Task: estimate the r2SCAN+rVV10 result for Ca3NBr3 in P2_1/m.
Answer: hole effective mass along the b axis 14 m_e and hole effective mass at 4° from the a* axis 30 m_e

Q: What does DFT (r2SCAN) give for Rh3Sr4C5 in C2/m?
A: The unscreened free-electron (Drude) plasma energy is 2.05 eV, the unscreened plasma energy (minimum over polarisation directions) is 0.36 eV, the lowest bulk plasmon energy is 11.25 eV, the solar absorptance at zero transmittance is 60 %, the fraction of daylight transmitted by a 10-nm-thick film is 47 % and the spectral extent of optical hyperbolicity is 0.35 eV.

Task: estimate the DFT (r2SCAN) result for Al3MnSc2 in P6_3/mmc.
Answer: magnetic moment per atom 0.6 μ_B/atom

Task: estimate the DFT (r2SCAN) result for CeThSn6 in P4/mmm.
Answer: Ce 5d electron count per atom (filled states) 2.4, occupied Ce 5d band center relative to the Fermi level -3.03 eV, Ce 4f electron count per atom (filled states) 1.3, occupied Ce 4f band center relative to the Fermi level -0.42 eV, Th 6d electron count per atom (filled states) 2.9 and occupied Th 6d band center relative to the Fermi level -3.20 eV

Q: What does r2SCAN+rVV10 give for C16H20Br6N6O2Re in P-1?
A: The energy above hull (E_hull) is 308 meV per atom, the energy of cohesion is 4.49 eV atom⁻¹, the mass per unit volume is 2.69 g/cc and the DFT+SOC formation energy is -0.151 eV atom⁻¹.

Task: estimate the DFT (r2SCAN) result for GaZn3Ca2Ge4 in P-4m2.
Answer: main component Vzz of the EFG tensor at Ca 0.60 ×10²¹ V/m², EFG asymmetry parameter η at the Ca site 0.33, absolute value of eQV_zz/h at the calcium nucleus 0.597 MHz, highest NQR transition frequency for Ca 0.126 MHz, main component Vzz of the EFG tensor at Ga -4.23 ×10²¹ V/m² and EFG asymmetry parameter η at the Ga site 0.00

Q: What does DFT (r2SCAN) give for Cu4PtMn in C2/m?
A: The magnetic moment per atom is 0.0 μ_B/atom.

Q: What does DFT (r2SCAN) give for YCa2 in P-3m1?
A: The density of states at the Fermi energy is 1.30 per eV per atom.

Q: What does DFT (r2SCAN) give for CuSF in P-1?
A: The 24 component of the elastic stiffness tensor in Voigt notation is -4.5 GPa, the 25 component of the elastic stiffness tensor in Voigt notation is -3.2 GPa, the 26 component of the elastic stiffness tensor in Voigt notation is 3.0 GPa, the 34 component of the elastic stiffness tensor in Voigt notation is -2.3 GPa, the 35 component of the elastic stiffness tensor in Voigt notation is -10.8 GPa and the 36 component of the elastic stiffness tensor in Voigt notation is 1.8 GPa.

Q: What does r2SCAN+U+rVV10 shifted to the HSE06 gap give for VInSbF6 in P3?
A: The no(589 nm) is 1.89 and the real part of the refractive index for E ∥ c at 589 nm is 1.80.

Q: What does DFT (r2SCAN) give for Mn6NbTi5 in Immm?
A: The computed VBM–CBM gap is 0.0 eV.

Task: estimate the DFT (r2SCAN) result for PdRe3 in P6_3/mmc.
Answer: smallest rhenium–rhenium separation d_min 2.65 angstrom and minimum rhenium–palladium bond distance d_min 2.76 angstrom

Q: What does r2SCAN+U give for CrRbP2O7 in P2_1/c?
A: The computed minimum direct band gap is 3.47 eV.

Q: What does r2SCAN+rVV10 give for BaSe2S in Cc?
A: The electron density-of-states effective mass is 2.1 m_e, the Nc at 300 K is 7.5e+19 cm^-3, the energy offset of the second conduction band from the first is 0.52 eV, the effective mass of holes is 0.87 m_e, the hole density-of-states effective mass is 1.7 m_e and the effective DOS Nv (T = 300 K) is 5.4e+19 cm^-3.

Task: estimate the DFT (r2SCAN) result for Cu4MnMg in F-43m.
Answer: Mn 3d electron count per atom (filled states) 5.5, occupied Mn 3d band center relative to the Fermi level -3.52 eV, Cu 3d electron count per atom (filled states) 9.8 and occupied Cu 3d band center relative to the Fermi level -3.20 eV

Task: estimate the r2SCAN+rVV10 result for Ba2YSe3 in P-3m1.
Answer: avg. Bader vol. (Ba) 27.7 Å³, avg. Bader vol. (Y) 17.1 Å³ and avg. Bader vol. (Se) 37.6 Å³

Q: What does r2SCAN+U+rVV10 give for MnRbI2Br in I4cm?
A: The minimum manganese–bromine bond distance d_min is 2.52 angstrom, the minimum manganese–iodine bond distance d_min is 2.86 angstrom and the minimum rubidium–iodine bond distance d_min is 3.67 angstrom.

Task: estimate the DFT (r2SCAN) result for Pd2YLa in Amm2 (remark: metallic, and in good metals electrons carry most of the heat).
Answer: electronic thermal conductivity from the Wiedemann–Franz law at 300 K 32 W/m-K, K/μ 3.23, compressional wave velocity 3.82 km/s, speed of sound (transverse waves) 1.79 km/s, mean sound velocity vm 2.01 km/s, T_Debye 208 K and lower limit of lattice thermal conductivity 0.49 W/m-K

Q: What does DFT (r2SCAN) give for InPd6Sb in P4/mmm?
A: The interband imaginary permittivity ε″ at 0.5 eV is 41, the interband imaginary permittivity ε″ at 0.75 eV is 47, the interband imaginary permittivity ε″ at 1 eV is 62, the interband imaginary permittivity ε″ at 1.25 eV is 51, the interband imaginary permittivity ε″ at 1.5 eV is 41 and the interband imaginary permittivity ε″ at 2 eV is 33.

Q: What does r2SCAN+U+rVV10 give for MnPbNa2Br6 in R3?
A: The computed minimum direct band gap is 3.76 eV and the computed band gap including spin-orbit coupling is 3.03 eV.

Task: estimate the DFT (r2SCAN) result for CaBiRuO6 in P-31c.
Answer: main component Vzz of the EFG tensor at Ca -0.29 ×10²¹ V/m², EFG asymmetry parameter η at the Ca site 0.62, absolute value of eQV_zz/h at the calcium nucleus 0.283 MHz, highest NQR transition frequency for Ca 0.058 MHz, main component Vzz of the EFG tensor at Bi 17.0 ×10²¹ V/m² and EFG asymmetry parameter η at the Bi site 0.12

Q: What does DFT (r2SCAN) give for SrAuGa3 in Cmcm?
A: The optical reflectivity R at 450 nm is 54 %, the optical reflectivity R at 550 nm is 57 %, the optical reflectivity R at 633 nm is 62 % and the optical reflectivity R at 650 nm is 63 %.

Q: What does DFT (r2SCAN) give for Sm5Ge3C in P6_3/mcm?
A: The absorption cross section per unit volume of a small sphere in water from 400 to 700 nm is 15 μm²/μm³ and the absorption cross section per unit volume of a small sphere in water from 700 to 1350 nm is 6.5 μm²/μm³.

Task: estimate the r2SCAN+U result for CuMnP2O8 in P2_1/m.
Answer: V/N 12 Å³ per atom

Task: estimate the DFT (r2SCAN) result for IrCo2W in Ama2.
Answer: V/N 13 Å³ per atom

Task: estimate the r2SCAN+SOC result for MnZr5 in P4/mmm.
Answer: spin magnetisation 0.30 T

Task: estimate the r2SCAN+rVV10 result for SnSr2SbSe5 in Cmc2_1.
Answer: Drude plasma energy ħΩ_p 2.13 eV, r.m.s. Fermi speed 5.32 ×10⁵ m/s, ρ0 × λ 64.6 ×10⁻¹⁶ Ω m², smallest principal plasma frequency 0.28 eV, ħω_p (max) 3.57 eV and resistivity scaling figure of merit ρλ for the best axis 24.5 ×10⁻¹⁶ Ω m²

Q: What does DFT (r2SCAN) give for Al2Ir3Ti in P4/mmm?
A: The bulk resistivity times mean free path along the axis where the product is largest is 14.7 ×10⁻¹⁶ Ω m².

Task: estimate the DFT (r2SCAN) result for AuNb2Ti in P4mm.
Answer: optical reflectivity R at 450 nm 53 %, optical reflectivity R at 550 nm 59 %, optical reflectivity R at 633 nm 61 % and optical reflectivity R at 650 nm 62 %

Task: estimate the DFT (r2SCAN) result for Sn4Pd3IrCa2 in P-4m2.
Answer: absorption cross section per unit volume of a small sphere in water from 400 to 700 nm 30 μm²/μm³ and absorption cross section per unit volume of a small sphere in water from 700 to 1350 nm 4.6 μm²/μm³

Q: What does DFT (r2SCAN) give for ZnAu2Ag5 in Pbam?
A: The interband imaginary permittivity ε″ at 3 eV is 2.5 and the interband imaginary permittivity ε″ at 5 eV is 4.3.

Task: estimate the DFT (r2SCAN) result for Pd2Cu2Zn7 in Imm2.
Answer: density of states at the Fermi energy 0.28 per eV per atom